Calculated properties

Q: What does harmonic transition-state theory on optB88-vdW//rev-vdW-DF2 give for the N2H4 + O → NH2NH + OH reaction with all species adsorbed on Ru(0001) (remark: the same calculation in rev-vdW-DF2 missed its lab check on barriers)?
A: The log10 of the forward rate constant in s⁻¹ at 200 °C, per site at unit coverages is 7.8, the log10 of the forward rate constant in s⁻¹ at 300 °C, per site at unit coverages is 8.6, the log10 of the forward rate constant in s⁻¹ at 400 °C, per site at unit coverages is 9.2 and the log10 of the reverse rate constant in s⁻¹ at 300 °C, per site at unit coverages is 8.5.